Computed values

Compound, System, Method, Remark, IR intensity per cell summed over both in-plane directions [km/mol]
"hydroxylated α-cristobalite SiO2(101) (single silanols, 4.9 OH/nm²)", "band of the antisymmetric Hf-Cl stretch of Cl bonded to Hf (one mode per cell) at the reacting site after the step Ge-O-H* + HfCl4 → Ge-O-HfCl3* + HCl (earlier: GeCl4 binds at O-H and loses Cl as HCl, then H2O replaces the grafted group's Cl with OH, releasing HCl (three times)), 1.6 nm² cell", DFT (PBEsol), "not checked against measurements; the product may have lower forms; less sure, as it couples to atoms that were held; rough, from few k-points", 80